Calculations on a single Mo adatom on the Mo_0.75Mn_0.25 surface alloy on Mo(110) (alloyed in the top layer only) with r2SCAN+rVV10 (remark: this method missed its lab check on metal adatoms; the added element's arrangement is assumed) yield an adatom adsorption energy, E$_{ads}$ = E(slab+atom) − E(slab) − E(atom) of -4.452 eV.
With GGA-PBEsol, we obtain for a single W adatom on Cu(100) with Si in a quarter of its top layer (remark: the same calculation in r2SCAN+rVV10 missed its lab check on metal adatoms; the adatom is metastable, as it's lower once it enters or rearranges the surface; functionals disagree on its spin; the added element's arrangement is assumed) an adatom adsorption energy, E$_{ads}$ = E(slab+atom) − E(slab) − E(atom) of -4.527 eV.
With GGA-PBEsol, we obtain for one adsorbed Ru atom on an W(110) substrate (remark: the same calculation in r2SCAN+rVV10 missed its lab check on metal adatoms) an adatom adsorption energy, E$_{ads}$ = E(slab+atom) − E(slab) − E(atom) of -7.640 eV.
Calculations on a lone Mo adatom on the Cu-alloyed Ru(0001) surface, with Cu in 25% of top-layer sites with GGA-PBEsol (remark: the same calculation in r2SCAN+rVV10 missed its lab check on metal adatoms; the added element's arrangement is assumed) yield an adatom adsorption energy, E$_{ads}$ = E(slab+atom) − E(slab) − E(atom) of -6.262 eV.